r2SCAN+rVV10 gives Y3HfSb5 (space group P63/mcm) a free-carrier plasma energy without interband screening of 3.20 eV, a lowest unscreened intraband plasma energy over electric-field directions of 1.84 eV, a lowest plasmon energy ħω_pl of 15.63 eV, a solar energy absorption of an opaque layer of 47 %, a VLT (10 nm film) of 19 % and an energy width ΔE of the hyperbolic window of 0.00 eV.